First-principles data

the reaction N2H4* + F* → NH2NH* + HF* on Ru(0001) precovered with 11.8 F per nm² (1.02 nm² cell) was studied in r²SCAN+rVV10//rev-vdW-DF2 (remark: the same calculation in rev-vdW-DF2 missed its lab check on clean surfaces' barriers), where its transition-state energy relative to the separately adsorbed reactants equals 0.96 eV. Within RPBE ΔSCF on r²SCAN+rVV10 geometries, a Cl atom (in Cl3OW; bonded to W, and to 3 Mo of the surface) of reacted WOCl4 (split into Cl3OW (on Mo) and Cl (on Mo)) on clean (110) surface of molybdenum (surface coverage 0.89 nm⁻²) (remark: its lab check passed, but had no case like this; other products may be lower) is found to have a binding energy of the Cl 2p3/2 photoemission line (zero at the Fermi level, calibrated using one measured line) of 199.64 eV.